Within optB88-vdW on rev-vdW-DF2 geometries, an ordered monolayer of the sulfonic acid C10H5F17O3S (R-SO3H → RSO3* + H*, R = 1H,1H,2H,2H-perfluorodecyl, H* on a surface anion) on bare w-ZnO(10-10) (surface density 2.39 molecules per nm², 2 in each cell) (remark: this kind of calculation missed its lab check; such changes were mostly too negative) is found to have a change in work function on coating (the step in the vacuum level, with no band bending) of 0.60 eV.